r2SCAN+rVV10 run on BuPO3H2 adsorbed on 4H-SiC(0001), with one OH on each top Si atom, coverage 0.56 per nm², intact (remark: not checked against measurements; an idealized termination) finished: ΔE_ads (negative means binding) = -1.08 eV
r2SCAN+rVV10 run on iPrOH adsorbed on dried amorphous SiO2, with strained, exposed Si and 1.4 free OH per nm², 0.69 intact molecules per nm² (remark: this method missed its lab check; one small patch, and a learned potential made the glass; the surface is metastable, as it has a lower form; at best metastable, as a reacted form is lower in r2SCAN+rVV10) finished: ΔE_ads (negative means binding) = -1.50 eV
RPBE-D3//r2SCAN+rVV10 run on O2 adsorbed on bare MgO(100), coverage 0.71 per nm², intact (remark: not checked against measurements) finished: ΔE_ads (negative means binding) = -0.09 eV
RPBE//rev-vdW-DF2 run on BH2N(C(CH3)(NCH3))(CH3) adsorbed on Rh(111) (remark: the same calculation in rev-vdW-DF2 missed its lab check) finished: binding energy to the surface (negative if bound) = -0.95 eV, formation energy relative to BH3(g), NH3(g), CH4(g) and H2(g) = 3.10 eV
HSE06-D3//r2SCAN+rVV10 run on ClF3 adsorbed on hydroxylated α-Al2O3(0001), with 15.3 bridging OH per nm², coverage 0.73 per nm², intact (remark: not checked against measurements) finished: ΔE_ads (negative means binding) = -0.92 eV
r2SCAN+rVV10 run on TaF5 on amorphous HfO2 with 6.7 OH/nm², 0.84 intact molecules per nm² (remark: not checked against measurements; one small patch, and a learned potential made the glass; counts from the monomer, though the vapour can be largely dimers) finished: ΔE_ads (negative means binding) = -2.56 eV
rev-vdW-DF2 run on ZnF2(ads) on Ru(0001) (remark: this method missed its lab check) finished: binding energy to the surface (negative if bound) = -1.83 eV, reaction energy of formation from solid zinc, gaseous HF and gaseous H2 = -1.41 eV
rev-vdW-DF2//r2SCAN+rVV10 run on HBr on 2×1-reconstructed Si0.5Ge0.5(100) with both atoms of each dimer capped by one Cl, 0.82 intact molecules per nm² (remark: not checked against measurements; one random arrangement of the alloy) finished: ΔE_ads (negative means binding) = -0.14 eV
r2SCAN+rVV10//rev-vdW-DF2 run on adsorbed SiI3CH3 on Si-terminated TaSi2(10-12) (remark: the same calculation in rev-vdW-DF2 missed its lab check) finished: binding energy to the surface (negative if bound) = -0.67 eV, formation energy relative to CH4(g), SiH4(g), HI(g) and H2(g) = -2.70 eV
ωB97M-V//r2SCAN+rVV10 run on HfCp2Me2 adsorbed on Si(100)-(2×1), with one OH and one H on each dimer, and every OH on the same side of the row, 0.85 intact molecules per nm² (remark: not checked against measurements) finished: ΔE_ads (negative means binding) = -0.86 eV
HSE06-D3//r2SCAN+rVV10 run on clean monoclinic ZrO2(-111) substrate after SiH3(NiPr2) adsorption, 0.75 intact molecules per nm² (remark: not checked against measurements) finished: ΔE_ads (negative means binding) = -1.58 eV
r2SCAN+rVV10 run on Mo(CO)6 adsorbed on hydroxylated rutile SnO2(110), with 4.7 terminal OH and 4.7 bridging OH per nm², coverage 0.78 per nm², intact (remark: not checked against measurements; depends on the slab's thickness) finished: ΔE_ads (negative means binding) = -0.45 eV